First-principles data

optPBE-vdW run on TiScNa2S4 (space group P2/m, no. 10) (remark: doubtful) finished: near-Fermi-level density of states (DOS, window half-width ≈ 0.2 eV) = 0.447 states/eV per atom
r²SCAN run on D022 InPd3, +2.4% shear, axes [100] and [001] finished: near-Fermi-level density of states (DOS, window half-width ≈ 0.2 eV) = 0.382 states/eV per atom, average v_F = 6.821 10⁵ m/s, strain-induced change in total energy = 2.355 meV per atom, τ = 1.924 GPa